First-principles data

Compound, Symmetry, Case, Theory, Lowest optical phonon at the zone centre (negative if imaginary) [cm⁻¹]
D019 Fe3Sn, P63/mmc, +0.5% uniaxial strain along [1-100], PET-OMat-S (machine-learned potential), 108.1